Ag2AlInTe4(110) slab in Pmn2_1, no. 31 by DFT (r2SCAN) → surface energy per unit area 0.2 J/m²
Se2SiY3(001) slab in Immm, no. 71 by DFT (r2SCAN) → surface energy per unit area 0.7 J/m²
ClPPtS(20-1) slab in Pc, no. 7 by DFT (r2SCAN) → surface energy per unit area 0.5 J/m²
PdSbAs in P213, (111) surface by DFT (r2SCAN) → surface energy per unit area 1.0 J/m²
Ti2MoC2N in P-3m1, (01-12) surface by DFT (r2SCAN) → surface energy per unit area 1.4 J/m²
B4SiTi3(0001) slab in P-6m2, no. 187 by DFT (PBEsol) → surface energy per unit area 3.0 J/m²
ZnSnN2 in P-4m2, (001) surface, another cut by DFT (r2SCAN) (remark: may be polar) → surface energy per unit area 1.4 J/m²
UNi3 in P63/mmc, (10-12) surface by DFT (r2SCAN) → surface energy per unit area 1.8 J/m²